Within DFT (r2SCAN), FeKMoO5 (Pnna) is found to have a magnetic moment of 0.00 μB/atom. Ag3Ge3Sc2 (Pmmn) was studied in DFT (r2SCAN), where its density equals 7.16 g/cm³, its energy above competing phases equals 109 meV/atom, its cohesive energy equals 3.88 eV/atom and its states at Fermi level equals 0.45 per eV per atom.